formula  symmetry  case  functional  remark  result
dissociation of SiClI3* into SiClI2* and I* on the Si-terminated TiSi(210) surface (lattice parameters b < c < a)  -  -  r2SCAN+rVV10//rev-vdW-DF2  not checked against measurements; an adsorbate has partly split  reaction energy for separately adsorbed reactants and products -0.86 eV
gallium zinc oxide (amorphous, 2 Ga per 1 Zn)  -  Ga atom (neighbours O at 1.79, 1.84 and 1.90 Å; H at 1.64 Å; nearest metal Ga at 3.00 Å; 1.64 Å from the defect) at an O vacancy holding one H (charge +1; as H on metal; the missing O was bonded to 3 Ga; nearest metals Ga at 1.8 Å, Ga at 2.0 Å, Ga at 2.3 Å, Ga at 3.3 Å and Zn at 3.4 Å)  LAK ΔSCF on r2SCAN geometries  not checked against measurements; a learned potential made the glass; without the cell's charged background, about 0.2 eV higher per unit of positive charge  core-electron binding energy shift ΔCEBE of Ga 2p from the Ga mean in the defect-free film 0.48 eV
reduced-density amorphous SiO2  -  one Xe atom, most stable site in a single supercell, center 3.59 Å from the nearest unperturbed host atom, shortest guest–host distance d(Xe–O) = 3.61 Å  r2SCAN on r2SCAN+rVV10 geometries  not checked against measurements; the glass is a bond-switching model  E(host + dissolved gas) − E(host) − E(free gas) -0.11 eV
Ru  P63/mmc  Sb on Ru's site at the I2 stacking fault on (0001)  DFT (r2SCAN)  -  net atomic charge of Sb from Bader analysis, site nearest the fault plane 0.33 e; d_min(Sb–X) at the site nearest the fault plane, X = any neighboring atom 2.752 Å; QTAIM charge of Sb at a site remote from the fault 0.42 e; shortest bond length of Sb in the bulk-like region away from the fault 2.711 Å; relaxation volume far from the fault 6.0 Å3
an O vacancy with added H and F near the interface of amorphous HfO2 on amorphous In3GaZn2O8  -  0.5 Å into the amorphous In3GaZn2O8 from interface 1  DFT (r2SCAN)  one site in one model; not checked against measurements  binding energy (positive if bound) relative to a free H atom and a free F atom (charge 0 before and after) 7.39 eV; binding energy (positive if bound) relative to a free H atom and a free F atom (Fermi level at the CBM of amorphous In3GaZn2O8) 8.10 eV
amorphous In-Ga-Zn oxide (In:Ga:Zn = 2:1:1)  -  In atom (bonded to 6 O at 2.10 to 2.49 Å), defect-free, quenched sample 2  r2SCAN with semicore states  such values missed their lab check, which had only other elements; a learned potential made the glass  indium-115 quadrupolar coupling C_Q 247 MHz
gas-phase dissociative electron attachment e⁻ + C6F12O → (CF3)2CFCO⁻ (as loosely held pieces) + C2F5  -  parent molecule: perfluoro(2-methyl-3-pentanone)  B2GP-PLYP-D3(BJ)//ωB97X-D3(BJ)  not checked against measurements  0 K thermochemical threshold energy 0.65 eV
amorphous 1:3:6 indium-gallium-zinc oxide  -  O atom (bonded to 4 Zn; 3.12 Å from the defect) at an O vacancy (charge 0; the missing O was bonded to 1 Ga and 3 Zn; nearest metals Zn at 1.4 Å, Zn at 1.6 Å, Zn at 2.0 Å, Ga at 2.5 Å and Zn at 2.9 Å)  HSE06 on r2SCAN geometries  such values missed their lab check; a learned potential made the glass  ¹⁷O quadrupole coupling C_Q (eQV_zz/h) 1.53 MHz
layered hexagonal (held flat) ZnO with Ti on 2.08% of the cation sites and compensating vacancies on 2.08% of the cation sites  -  stress-free, one quasi-random Zn46TiO48 cell  r2SCAN+rVV10  -  effective CN of Zn 4.4; average bond length l_av of Zn 2.019 Å; effective CN of Ti 4.5; average bond length l_av of Ti 1.890 Å; effective CN of O 4.3; average bond length l_av of O 2.015 Å
β-Ga2O3  C2/m  Ag on Ga's site, on the Ga site with 6 O neighbours at a mean 2.00 Å, net spin 1 μB at charge -1 and 0 μB at charge -2  DD-r2SCAN  the host also self-traps holes; such values missed their lab check  vertical photoluminescence energy for hole capture at charge -2 2.76 eV; vertical photoionisation energy for hole release from charge state -1 5.45 eV
dissociation of adsorbed CH2CC into CHCC* and H* on Si-terminated TaSi2(10-12)  -  -  harmonic transition-state theory on r2SCAN+rVV10//rev-vdW-DF2  the same calculation in rev-vdW-DF2 missed its lab check on barriers; the surface itself rearranges  log10 of the reverse rate constant in s⁻¹ at 300 °C, per site at unit coverages 3.6
EI fragmentation MoO2Cl2(OH2) + e⁻ → [H2O]⁺ + MoO2Cl2 + 2e⁻ (gas phase)  -  -  r2SCAN-D4//ωB97X-D3(BJ)  not checked against measurements  0 K thermochemical threshold energy 12.68 eV